Simulation summary

Compound & Symmetry & Theory & Result \\
\hline
Hf$_{2}$Ti$_{2}$C$_{3}$ & C2/m, no. 12 & r²SCAN & ρλ along the worst axis 38.5 ×10⁻¹⁶ Ω m² \\
CeEuB$_{8}$ & Cmmm, no. 65 & r²SCAN & ρλ along the worst axis 60.2 ×10⁻¹⁶ Ω m² \\
LaCu$_{3}$Au$_{2}$ & P6/mmm, no. 191 & r²SCAN & ρλ along the worst axis 14.3 ×10⁻¹⁶ Ω m² \\
Mg$_{3}$Rh$_{2}$Zn & Cmmm, no. 65 & r²SCAN & ρλ along the worst axis 16.7 ×10⁻¹⁶ Ω m² \\
LaPt$_{10}$Bi & Pmmm, no. 47 & r²SCAN & ρλ along the worst axis 17.4 ×10⁻¹⁶ Ω m² \\
La$_{9}$Sn$_{3}$C$_{2}$ & P-3m1, no. 164 & r²SCAN & ρλ along the worst axis 23.3 ×10⁻¹⁶ Ω m²; spin polarisation of the current -14 % \\
Y$_{2}$AuAl$_{3}$ & Cm, no. 8 & r²SCAN & ρλ along the worst axis 27.6 ×10⁻¹⁶ Ω m²; spin polarisation of the current 25 % \\
ZrCrAl & Imma, no. 74 & r²SCAN & ρλ along the worst axis 39.5 ×10⁻¹⁶ Ω m²; spin polarisation of the current -5 % \\
Sc$_{2}$RhGe & P2$_{1}$/m, no. 11 & r²SCAN & ρλ along the worst axis 52.0 ×10⁻¹⁶ Ω m² \\
V$_{2}$Pd$_{6}$Pt & C2/m, no. 12 & r²SCAN & ρλ along the worst axis 19.5 ×10⁻¹⁶ Ω m² \\
Nb$_{4}$P$_{3}$ & Cmcm, no. 63 & r²SCAN & ρλ along the worst axis 28.8 ×10⁻¹⁶ Ω m² \\
Y2ScSnC & P4/mmm & r²SCAN & ρλ along the worst axis 22.8 ×10⁻¹⁶ Ω m² \\
CaAu$_{2}$Zn$_{3}$ & P6/mmm, no. 191 & r²SCAN & ρλ along the worst axis 20.3 ×10⁻¹⁶ Ω m² \\
KYCuS3 & P21/m & r2SCAN+rVV10 & ρλ along the worst axis 252 ×10⁻¹⁶ Ω m² \\
Ta2Rh5Al & Pbam & r²SCAN & ρλ along the worst axis 79.5 ×10⁻¹⁶ Ω m² \\
LaTi$_{2}$Co$_{2}$ & I4/mmm, no. 139 & r²SCAN & ρλ along the worst axis 17.8 ×10⁻¹⁶ Ω m² \\
TaMoCo$_{4}$ & P-3m1, no. 164 & r²SCAN & ρλ along the worst axis 16.4 ×10⁻¹⁶ Ω m²; spin polarisation of the current 28 % \\
V$_{7}$Ni$_{6}$ & R-3m, no. 166 & r²SCAN & ρλ along the worst axis 28.2 ×10⁻¹⁶ Ω m² \\
PdAu$_{2}$Zn & P4/mmm, no. 123 & r²SCAN & ρλ along the worst axis 30.6 ×10⁻¹⁶ Ω m² \\
Hf4Rh5Ir & C2/m & r²SCAN & ρλ along the worst axis 27.0 ×10⁻¹⁶ Ω m² \\
Sc3PdO & I4/mcm & r²SCAN & ρλ along the worst axis 16.4 ×10⁻¹⁶ Ω m² \\
Y3Al2Ge4 & C2/m & r²SCAN & ρλ along the worst axis 37.4 ×10⁻¹⁶ Ω m² \\
Fe$_{3}$Pt$_{3}$Cu$_{2}$ & Immm, no. 71 & r²SCAN & ρλ along the worst axis 16.0 ×10⁻¹⁶ Ω m²; spin polarisation of the current 42 % \\
LiMn$_{5}$Br$_{12}$ & C2/m, no. 12 & r2SCAN+U+rVV10 & ρλ along the worst axis 534 ×10⁻¹⁶ Ω m²; spin polarisation of the current 100 % \\